| formula | symmetry | system | functional | remark | result |
|---|---|---|---|---|---|
| hexagonal Hf$_6$AgSb$_2$ | P$\bar{6}$2m | (10$\bar{1}$0)-oriented surface, 13.3 Å slab | HSE | - | computed band gap 0.00 eV |
| Mo2C | R-3m | (11-20) surface, 5.9 Å film | HSE | doubtful: it includes the strain energy of another functional's geometry | surface energy 3.43 J/m2 |
| Zr-Pt-Al-Bi compound Zr2Pt2AlBi | I-42d | - | r²SCAN | - | computed smallest direct gap 1.100 eV |
| fluorite-type plutonium dihydride | - | neutral C$_{\mathrm{i}}$, 24-atom simulation cell, H-rich chemical potentials | HSE | not the ground state; doubtful: it includes the strain energy of another functional's geometry | formation energy 1.67 eV |
| Mg2TiAu3 | P4/mmm | (110) surface, 6.7 Å film | r²SCAN | - | work function 4.09 eV |
| MgTl2SiTe2Se2 | C2 | - | GGA-PBEsol | - | bulk modulus 26 GPa |
| MnRhAs | P63mc | (11-20) surface, 8.1 Å film | r²SCAN | - | net magnetic moment 1.32 μB/atom |
| tetragonal Co$_3$Ga | I4/mmm | - | PBEsol+DMFT | - | largest lasting moment of a d shell in the paramagnet 0.917 μB; largest instantaneous moment of a d shell 1.629 μB; mass enhancement of the quasiparticles 2.323 |